Simulation summary

With DFT (r2SCAN), we obtain for V$_{3}$Zn$_{2}$ (I4/mmm) a V/N of 13.7 Å^3/atom.

Calculations on SrCaZn (I4mm) with DFT (r2SCAN) yield a real part of the dielectric function at 633 nm of -11 and an ε$_{2}$ at 633 nm of 7.3.

With r²SCAN shifted to the HSE06 gap, we obtain for RaSr$_{3}$Ti$_{4}$O$_{12}$ (P4/mmm) a static index of refraction (electronic only) of 2.26, an electronic contribution to the dielectric constant of 5.10, a refractive index at a wavelength of 589 nm of 2.36, an optical birefringence (λ → ∞) of 0.003, a 589 nm birefringence of 0.005 and an Abbe number of 17.

Calculations on NH$_{4}$NO$_{3}$ phase II with r²SCAN+rVV10 yield an electron mass m* in the basal (ab) plane of 2.7 m_0 and an electron m* (∥ c) of 1.9 m_0.

Calculations on TbLuCu2O2Se2 (P4mm) with DFT (r2SCAN) yield a V/N of 16.1 Å^3/atom.

Calculations on La4SiBi2 (I-42d) with r²SCAN+rVV10 yield a logarithmic derivative of the magnetic moment with respect to volume of 4.19 and a bulk modulus of elasticity of 49.3 GPa.

With DFT (r2SCAN), we obtain for Pm$_{2}$(CN$_{2}$)S$_{2}$ (C2/m) an electron density-of-states effective mass of 3.2 m_0, an effective conduction band density of states (300 K) of 1.5e+20 cm⁻³, an energy separation to the next conduction band of 0.62 eV, a hole eff. mass of 1.5 m_0, a hole DOS effective mass of 4.0 m_0 and a valence band effective density of states N$_{v}$ at 300 K of 2e+20 cm⁻³.

With DFT (r2SCAN), we obtain for ordered Ba$_{0.5}$Sr$_{0.25}$Ca$_{0.25}$ (F$\bar{4}$3m) a distance between nearest barium atoms of 4.17 Å, a distance between the nearest barium and calcium atoms of 4.17 Å and a distance between the nearest barium and strontium atoms of 4.17 Å.

With DFT (r2SCAN), we obtain for TaV$_{14}$Mo (Cmmm) an average Ta Bader charge of -0.45 e, an average V Bader charge of 0.11 e and an average Mo Bader charge of -1.03 e.

With r²SCAN+U+rVV10, we obtain for Cs4MnCl6 (Cc) a distance between the nearest manganese and chlorine atoms of 2.34 Å and a distance between the nearest cesium and chlorine atoms of 3.35 Å.

Calculations on Mn$_{2}$NiPt$_{8}$ (C2/m) with DFT (r2SCAN) yield an average volume of manganese atoms by Bader partitioning of 9.8 Å³, an average volume of nickel atoms by Bader partitioning of 10.2 Å³ and an average volume of platinum atoms by Bader partitioning of 16.6 Å³.

Calculations on Ca5GeSi2 (I4/mcm) with DFT (r2SCAN) yield a real part of the dielectric function at 633 nm of 15 and an ε$_{2}$ at 633 nm of 12.